First-principles data

Within GGA-PBEsol, HfV6Sn6 [P6/mmm] is found to have an energy of formation of -0.2 eV per atom.
Within r²SCAN, aluminum on the lithium site (site 1 of 3) in Li7TaO6 [R3, no. 146] (on 1 of 14 sublattice sites) is found to have a substitution energy of 3.4 eV.
Within r²SCAN, silicon on the antimony site in LaAgSb [P63/mmc, no. 194] (on 1 of 12 sublattice sites) is found to have a lattice constant a of 4.691 Å, a lattice constant c of 17.04 Å, a mean distance from the doped site to its 3 nearest neighbours of 2.603 Å and a change in volume per atom of -1.111 %.
Within SevenNet-0+D3(BJ) (machine-learned potential), Bi2Si2O7 [C2/m, no. 12] is found to have a lowest optical phonon at the zone centre (negative if imaginary) of 52.38 cm⁻¹.
The (100) face of LaCu2GaSn [P4/nmm, no. 129] (slab thickness = 4.4 Å) was studied in r²SCAN (remark: doubtful: the cells may differ in a second way, such as a distortion that only some of them made, so their differences needn't come from the stated change), where its work function equals 4.1 eV.
The (110) face of Mg3HfNi4 [P4/mmm, no. 123] (slab thickness = 4.3 Å) was studied in r²SCAN, where its mean distance to the nearest neighbour equals 2.487 Å, its distance between the film's outermost nuclei equals 3.136 Å and its shortest distance between two atoms equals 2.451 Å.
The (010) face of Cu2HgSiS3Se [Cm, no. 8] (slab thickness = 15.5 Å) was studied in GGA-PBEsol, where its calculated smallest direct gap equals 0.781 eV.
The (11-20) surface of MgTi3O6 [R-3] (10.3 Å film) was studied in DFT-LDA, where its ionization potential equals 4.5 eV.
The (101) face of CaNi2Cu4 [I4/mmm, no. 139] (slab thickness = 7.6 Å) was studied in HSE, where its calculated band gap equals 0.0 eV.
A neutral Sn-on-Se antisite (site 4 of 4) in Sn3PtS4Se4 [P3m1] (48-atom cell) was studied in rVV10, where its mean outward shift of the defect site's first shell of neighbours equals 0.121 Å and its largest shift of a host atom equals 0.507 Å.
Within HSE, the (010) face of BeZn2S3 [Imm2, no. 44] (slab thickness = 21.9 Å) is found to have an electron affinity of 2.6 eV.
The (010) face of Rb2AgTaS4 [Fddd, no. 70] (slab thickness = 6.8 Å) was studied in PET-OMAD-S (machine-learned potential), where its surface energy equals 0.2 J/m².